{"formula": "zinc-blende SiGe", "sg": "F-43m", "case": "native Ge interstitial, chemically ordered alloy, total spin moment of 0 μ_B in the +2 charge state and 1 μ_B in the +1 charge state", "xc": "HISS", "remark": "one charge is never the lowest (negative U); from an extrapolated curve; such barriers missed their lab check, and real ones can be far lower", "classical capture barrier from the configuration-coordinate curves (electron capture at charge +2) [eV]": 0.23}
{"formula": "alpha-germanium(II) telluride", "sg": "R3m", "case": "B interstitial", "xc": "G₀W₀@r2SCAN + r2SCAN+rVV10 relaxation energies", "remark": "a lower state may be missing; spin-orbit coupling matters here, and is left out; a charge may not be stable; not converged with the cell's size; not checked against measurements", "transition level above valence band (-2/-3) [eV]": 0.45}
{"formula": "gaseous WMe5", "case": "name: pentamethyltungsten", "xc": "binary-encounter-Bethe (BEB) theory on Hartree-Fock orbitals with an ωB97M-V threshold", "remark": "not checked against measurements; Hartree-Fock's electronic state may differ from DFT's", "peak total electron-impact ionization cross section [Å²]": 20.8, "electron energy at the peak of the ionization cross section [eV]": 71}
{"formula": "low-density a-InGaZnO4 model with ρ = 5.53 g·cm⁻³", "case": "O atom (bonded to 2 In and 1 Zn; 3.47 Å from the defect) at interstitial H (charge +1; as a hydroxyl; nearest metals Ga at 2.4 Å, Ga at 2.5 Å, In at 2.7 Å, Ga at 2.8 Å and In at 3.5 Å)", "xc": "r2SCAN", "remark": "such values missed their lab check; a learned potential made the glass", "quadrupole coupling C_Q of ¹⁷O [MHz]": 5.05, "field-gradient asymmetry η": 0.43}
{"formula": "gas-phase dissociative electron attachment e⁻ + GaMe(vinyl) → Ga(vinyl)⁻ + CH3", "xc": "PBE0-D3(BJ)//ωB97X-D3(BJ)", "remark": "not checked against measurements", "thermochemical threshold energy at 0 K [eV]": 1.27}
{"formula": "CF4 on a Si(100)-(2×1) slab whose dimers each hold one NH2 and one H, with all NH2 on the same side of the row", "case": "molecularly adsorbed at 0.85 per nm²", "xc": "r2SCAN+rVV10", "remark": "not checked against measurements", "adsorption energy (negative if bound) [eV]": -0.18}
{"formula": "initially bare monoclinic ZrO2(-111), after adsorbing 3.0 HCl per nm²", "case": "removal of one surface atom as H2O(g), 1.33 nm² cell", "xc": "RPBE//r2SCAN+rVV10", "remark": "not checked against measurements; an upper bound", "removal energy (at the easiest site found, with any ligands taken from the surface) [eV]": 1.05}
{"formula": "Cu(111) surface step *Cu(acac)2 + *O → *Cu(CH3C(O)CHC(CH2)O)(acac) + *OH", "case": "acac: acetylacetonate", "xc": "optB88-vdW//rev-vdW-DF2", "remark": "this method puts whole depositions too far uphill", "reaction energy (each species adsorbed separately) [eV]": -0.31}
{"formula": "amorphous 1:3:6 indium-gallium-zinc oxide", "case": "H atom (neighbours Ga at 1.60 Å (which has 3 O), Zn at 1.96 Å (4 O), Zn at 2.06 Å (4 O); nearest O at 2.53 and 2.63 Å) at interstitial H (charge -1; as H on metal; nearest metals Ga at 1.6 Å, Zn at 2.0 Å, Zn at 2.1 Å, Zn at 3.2 Å and Zn at 3.3 Å)", "xc": "r2SCAN", "remark": "such values missed their lab check, which had only other elements; a learned potential made the glass; usually not the lowest form at this charge", "quadrupole coupling C_Q of ²H [MHz]": 0.074, "field-gradient asymmetry η": 0.31}
{"formula": "α-quartz silicon(IV) oxide", "sg": "P3221", "case": "Si-site P, C2-symmetric defect with net charge +1", "xc": "RPBE at r2SCAN's lattice", "mean distance from P to 4 O neighbours (for the defect's P) [Å]": 1.550}
{"formula": "RuAl", "sg": "Pm-3m", "case": "in tension along [211], other stresses relaxed", "xc": "r2SCAN", "remark": "run without spin, though a magnetic state lies lower at the highest stress; past the first instability in r2SCAN", "transverse strain (perpendicular to the load and to [01-1], at 15% tensile strain) [%]": -2.2, "transverse strain (perpendicular to the load and to [01-1], at 17.5% tensile strain) [%]": -2.4, "transverse strain (perpendicular to the load and to [01-1], at 20% tensile strain) [%]": -2.6, "transverse strain (perpendicular to the load and to [01-1], at 22.5% tensile strain) [%]": -2.7, "transverse strain (perpendicular to the load and to [01-1], at 25% tensile strain) [%]": -2.7, "transverse strain (perpendicular to the load and to [01-1], at 27.5% tensile strain) [%]": -2.6}
{"formula": "reaction of adsorbed cyclo[C(CH2CH3)CCHCHCH] with adsorbed O to adsorbed cyclo[C(CHCH3)CCHCHCH] and OH on Ru(10-15)", "xc": "rev-vdW-DF2", "C-H distance in the transition state (breaking bond) [Å]": 1.56, "H-O distance in the transition state (forming bond) [Å]": 1.38, "magnitude of the transition state's imaginary frequency (rigid slab) [cm-1]": 1522, "net Bader charge on the adsorbate in the transition state [e]": -1.46, "zero-point correction to the forward barrier [eV]": -0.16}
{"formula": "amorphous 4:2:3 indium-gallium-zinc oxide", "case": "In atom (bonded to 5 O; 3.21 Å from the defect) at an O vacancy (charge 0; the missing O was bonded to 1 In, 1 Ga and 1 Zn; nearest metals Ga at 1.5 Å, In at 1.7 Å, Zn at 2.3 Å, In at 3.2 Å and Zn at 3.4 Å)", "xc": "HSE06 on r2SCAN geometries", "remark": "such values missed their lab check, which had only other elements; a learned potential made the glass; the sign means little, as η is near 1", "quadrupole coupling C_Q of ¹¹⁵In [MHz]": 144}
{"formula": "the reaction cyclo[C(CF3)CHC(CF3)OSiHO]* → SiHOC(CF3)(CHC(CF3)(O))* on Rh(111)", "xc": "RPBE//rev-vdW-DF2", "activation barrier from the adsorbed reactant [eV]": 0.53}
{"formula": "Zr(CH3)Cp2 adsorbed on Si-terminated ZrSi2(021) (axes c < a < b)", "xc": "optB88-vdW//rev-vdW-DF2", "remark": "the same calculation in rev-vdW-DF2 missed its lab check", "formation energy (against Zr(s), CH4(g) and H2(g)) [eV]": 8.67}
{"formula": "1T-HfS2", "sg": "P-3m1", "case": "interstitial Cl, in the growth that favours it most, with chemical potentials relative to the elements of -1.43 eV for Cl", "xc": "r2SCAN+rVV10 with HSE06 band edges", "remark": "a lower state may be missing; not converged with the cell's size; not checked against measurements", "formation energy with Fermi level at valence band top (charge -1) [eV]": 3.85}
{"formula": "gaseous MnO2", "case": "name: manganese dioxide", "xc": "binary-encounter-Bethe (BEB) theory on Hartree-Fock orbitals with an ωB97M-V threshold", "remark": "not checked against measurements; its ionization threshold is unsure; Hartree-Fock's electronic state may differ from DFT's", "peak total electron-impact ionization cross section [Å²]": 5.35, "electron energy at the peak of the ionization cross section [eV]": 108}
{"formula": "single W adatom on the Ta(110) surface whose outermost layer is one-quarter Sn", "xc": "r2SCAN+rVV10", "remark": "not checked against measurements; a lower route may have been missed; the added element's arrangement is assumed", "hopping diffusion barrier in the easiest direction [eV]": 1.949}
{"formula": "HfF4(100) with one added HfF4 unit", "case": "reaction Hf* + 4 F* + HCOOH(g) → HfF3(HCOO)(g) + HF(g) at the added Hf atom (originally bonded to 6 F), in-plane supercell area: 1.52 nm2", "xc": "ωB97M-V//r2SCAN+rVV10", "remark": "r2SCAN+rVV10 missed its lab check on which materials etch", "overall reaction energy per atom removed [eV]": 2.32}
{"formula": "gas-phase ion-pair formation e⁻ + HiPr-amd → (CH3)2CHNC(CH3)NH⁻ + iPr⁺ + e⁻", "case": "parent molecule: N,N'-diisopropylacetamidine", "xc": "r2SCAN-D4//ωB97X-D3(BJ)", "remark": "not checked against measurements", "thermochemical threshold energy at 0 K [eV]": 8.57}
{"formula": "O vacancy near the interface of nitrided SiO2 on Si(001)", "case": "0.2 Å into the amorphous SiO2 from interface 1, total charge 0, reaction: Si-Si + H2 → Si-H + H-Si", "xc": "r2SCAN+rVV10 + transition-state theory with a kT/h prefactor", "remark": "one path at one site in one model; an end point may not be fully relaxed; not checked against measurements", "log10 of the zero-point-corrected forward rate per second (at 125 °C)": -4.2, "log10 of the zero-point-corrected forward rate per second (at 400 °C)": 3.0, "log10 of the zero-point-corrected reverse rate per second (at 125 °C)": -7.3, "log10 of the zero-point-corrected reverse rate per second (at 400 °C)": 1.2}
{"formula": "the transition state of the gas-phase protolysis CoCp2 + HI → CoCpI + CpH", "case": "quartet path", "xc": "ωB97X-D3(BJ)", "magnitude of the imaginary frequency [cm-1]": 84, "total Hirshfeld charge on the first reactant's atoms [e]": -0.01, "net spin population on the first reactant's atoms": 2.96}
{"formula": "anatase TiO2 with 1 Be for Ti and 1 O vacancy in 8 formula units", "case": "lowest arrangement found, stress-free, space group P1, the ideal anatase cell's axes a ≤ b, single domain at 0 K and fixed strain", "xc": "LDA", "remark": "the same calculation in r2SCAN+rVV10 missed its lab check", "mean static permittivity": 23.7, "static permittivity along a": 26.9, "static permittivity along b": 25.2, "static permittivity along c": 19.0}
{"formula": "beta-Si3N4", "sg": "P63/m", "case": "S on N's site, charge -2, spin 1/2, on the N site with 3 Si at a mean 1.74 Å, about C1 symmetry, nucleus: Si with 3 N at 1.79 to 1.80 Å and 1 S at 2.21 Å, with the most spin", "xc": "PBEsol on HSE06 geometries", "remark": "this charge is never the stable one; the isotropic part lacks core polarization", "isotropic ²⁹Si hyperfine coupling a [MHz]": -404, "axial ²⁹Si hyperfine coupling b (A∥ = a + 2b) [MHz]": -29.6}
{"formula": "a-Ga-Zn-O (cation ratio Ga:Zn = 1:2)", "case": "O atom (bonded to 3 Zn; 2.81 Å from the defect) at an O vacancy holding one H (charge -1; as H on metal; the missing O was bonded to 1 Ga and 3 Zn; nearest metals Zn at 1.5 Å, Zn at 1.6 Å, Zn at 1.8 Å, Zn at 2.0 Å and Zn at 3.3 Å)", "xc": "r2SCAN", "remark": "not checked against measurements; a learned potential made the glass; metals trap two of the electrons, and in HSE06 such forms are almost never as stable as charge +1; without the cell's charged background, about 0.2 eV higher per unit of positive charge; with the core hole its sign may differ", "initial-state O 1s binding-energy shift (relative to its element's mean in the defect-free film) [eV]": -0.45, "initial-state O 1s binding-energy shift (relative to the same atom without the defect) [eV]": 0.08}
{"formula": "LiMgPdSn", "sg": "F-43m", "case": "structure optimized with r2SCAN", "xc": "r2SCAN + Boltzmann transport with a constant mean free path", "remark": "this method missed its lab check", "apparent carrier density from the size of the mean Hall coefficient at 295 K [×10²² cm⁻³]": 2.46, "Hall mobility at 295 K per nm of mean free path [cm²/(V s)]": 2.11}
{"formula": "hafnon (hafnium(IV) silicate)", "case": "H interstitial, charge 0, spin 1/2, about C2 symmetry, nucleus: Si with 4 O at 1.63 to 1.64 Å, 1.91 Å from the atom with the most spin, mean of 2 alike", "xc": "PBEsol on HSE06 geometries", "remark": "this charge is never the stable one; the isotropic part lacks core polarization", "isotropic ²⁹Si hyperfine coupling a [MHz]": 16.8, "axial ²⁹Si hyperfine coupling b (A∥ = a + 2b) [MHz]": -1.94}
{"formula": "amorphous 1:3:2 indium-gallium-zinc oxide", "case": "O atom (of a hydroxyl; neighbours Ga at 1.99 Å (which has 5 O), Ga at 2.00 Å (4 O), In at 2.44 Å (6 O); H at 0.970 Å; 0.97 Å from the defect) at interstitial H (charge +1; as a hydroxyl; nearest metals Ga at 2.5 Å, Ga at 2.6 Å, In at 2.9 Å, In at 3.3 Å and Zn at 3.5 Å)", "xc": "HSE06 on r2SCAN geometries", "remark": "such values missed their lab check; a learned potential made the glass", "quadrupole coupling C_Q of ¹⁷O [MHz]": -6.53, "field-gradient asymmetry η": 0.34}
{"formula": "dissociative attachment process e + MoO2FCl → F + MoO2Cl⁻ in the gas phase", "xc": "B2GP-PLYP-D3(BJ)//ωB97X-D3(BJ)", "remark": "not checked against measurements; a ground state's spin is unsure", "thermochemical threshold energy at 0 K [eV]": 3.36}
{"formula": "yttrium-doped wurtzite AlN (8.33% of cation sites)", "case": "(0001) film, -3% epitaxial strain, one Al44Y4N48 SQS supercell", "xc": "PBEsol", "remark": "not checked against measurements", "static permittivity perpendicular to c (at fixed strain)": 8.67, "static permittivity along c (at fixed strain)": 10.22}
{"formula": "O3 adsorbed on bare Pt(111)", "case": "coverage 0.94 per nm², intact", "xc": "r2SCAN+rVV10", "remark": "this method missed its lab check; at best metastable, as a reacted form is lower in r2SCAN+rVV10", "adsorption energy (negative if bound) [eV]": -2.21}
{"formula": "aqueous conversion of [Zr(C2H3O2)2(OH)2(H2O)] (distorted pentagonal bipyramidal, singlet, ligand bound by 4 carboxyl O) to [Zr(C2H3O2)2(OH)2(H2O)3] (pentagonal bipyramidal, singlet, ligand bound by 2 carboxyl O)", "case": "balanced by liquid water; ligand, in any protonation state: acetate", "xc": "r2SCAN-D4/SMD//B3LYP-D4 with no outer waters", "remark": "not checked against measurements", "standard Gibbs energy change at 25 °C [kJ/mol]": 19.2}